Within DFT-r2SCAN, the (110) surface of EuYBiAuO6 (P-1) is found to have a specific surface energy of 0.63 J/m^2.

Within DFT-r2SCAN, the Zr6Ta2NbC2N7 (01-15) surface (R3m, no. 160) is found to have a specific surface energy of 2.19 J/m^2.

Within r²SCAN+rVV10, the Sc4Zr5S9 (10-12) surface (P-6m2, no. 187) is found to have a specific surface energy of 1.61 J/m^2.

Within r²SCAN+rVV10, the MgB4O7 (011) surface (Iba2, no. 45) is found to have a specific surface energy of 0.93 J/m^2.

the As (0001) surface (P-3m1, no. 164) was studied in r²SCAN+rVV10, where its specific surface energy equals 0.15 J/m^2.

the Zn2SnTe4 (211) surface (Pmn21, no. 31) was studied in r²SCAN+rVV10, where its specific surface energy equals 0.44 J/m^2.

Within r²SCAN+D4, the LiCdBi (112) surface (Pnma, no. 62) is found to have a specific surface energy of 0.42 J/m^2.

the Mn2Fe2Co (01-18) surface (R3m, no. 160) was studied in DFT-r2SCAN, where its specific surface energy equals 2.19 J/m^2.

The (201) surface of Ca2ZrS4 (Cmmm) was studied in r²SCAN+rVV10, where its specific surface energy equals 0.55 J/m^2.

Within DFT-r2SCAN, the (311) surface of Sc6Ni8Ru8Si7 (Fm-3m) (no spin) is found to have a specific surface energy of 2.27 J/m^2.

the Li6Mn2ON2S (10-11) surface (R3m, no. 160) was studied in DFT-r2SCAN (remark: may be polar), where its specific surface energy equals 0.67 J/m^2.

Within DFT-r2SCAN, the Li3BiO4 (110) surface (P42/mnm, no. 136) is found to have a specific surface energy of 0.60 J/m^2.

Within DFT-r2SCAN, the VPd3S (100) surface (Cc, no. 9) (remark: perhaps lowered by a distortion) is found to have a specific surface energy of 0.56 J/m^2.

Within DFT-r2SCAN, the ScRe2C2 (01-12) surface (P-3m1, no. 164) is found to have a specific surface energy of 2.12 J/m^2.

the Co3Si (001) surface (I4/mcm, no. 140) was studied in DFT-r2SCAN, where its specific surface energy equals 2.33 J/m^2.

Within DFT-r2SCAN, the (111) surface of FePd2Au (P4/mmm) is found to have a specific surface energy of 1.45 J/m^2.